Computed values

- TiIr6Ga5 [Immm]: DFT (r2SCAN) N_3d(E$_F$) of Ti in states/(eV·Ti atom) 0.40, N_5d(E$_F$) of Ir in states/(eV·Ir atom) 0.31, N_4s(E$_F$) of Ga in states/(eV·Ga atom) 0.030, N_4p(E$_F$) of Ga in states/(eV·Ga atom) 0.10
- HoCoGe$_2$ [Cmcm]: DFT (r2SCAN) N_5d(E$_F$) of Ho in states/(eV·Ho atom) 0.42, N_3d(E$_F$) of Co in states/(eV·Co atom) 0.69, N_4s(E$_F$) of Ge in states/(eV·Ge atom) 0.029, N_4p(E$_F$) of Ge in states/(eV·Ge atom) 0.19